Computed values

| crystal | symmetry | system | experimental value | method | remark | result |
|---|---|---|---|---|---|---|
| Al5Ga3N8 | C222 | +0.75% uniaxial strain along [100] | - | HSE06 hybrid DFT | - | electron band mass 0.33 m_e |
| Br2 C1 Se4 | Pna2₁, #33 | +0.75% uniaxial strain parallel to [010] | - | HSE06+D3 | - | calculated min. direct gap 2.684 eV; strain energy 0.016 meV atom⁻¹; σ (uniaxial, tension positive) 0.047 GPa |
| Al2 Fe3 Si1 | P3̄m1, #164 | under biaxial strain of -1% in the (0001) plane | - | SevenNet-l3i5 (machine-learned potential) | - | strain energy 3.439 meV atom⁻¹; average in-plane stress (tensile positive) -4.911 GPa |
| Si2C3 | C2/m | - | - | r2SCAN meta-GGA | - | minimum distance from C to its nearest neighbors 1.606 Å; longest C–X distance (X = first-shell neighbor) 1.928 Å |
| La1 Ni1 Pt2 | P4/mmm, #123 | - | - | DFT-LDA | - | cell volume per atom 16.7 Å³ per atom |
| Al1 Ga1 Te2 | P4/nmm, #129 | under biaxial strain of -1.5% in the (001) plane | - | r2SCAN+D3(BJ) | doubtful: the k-mesh, or the interpolation on it, may be too coarse | DOS near EF (about ±0.2 eV) 0.424 states/eV per atom |
| B2 Cr1 Ga1 O6 | R3̄, #148 | ε = +2.25% along [0001], all other strain components zero | - | rSCAN | - | magnetic moment per atom 0.30 μB per atom |
| Al1 Mn1 | P4/mmm, #123 | under biaxial strain of +2.4% in the (001) plane | unstrained Al1 Mn1 (τ, P4/mmm): ordered moment 1.94 μB (for Mn) | DFT (PBEsol) | not the ground state | DOS near EF (about ±0.4 eV) 1.571 states/eV per atom; largest atomic spin magnetic moment 1.707 μ_B; strain energy 8.143 meV atom⁻¹; average in-plane stress (tensile positive) 3.967 GPa |